Mg2BrI3 (space group Pm), sheet, 3 layers by HSE06+D3 => ionization energy 6.99 eV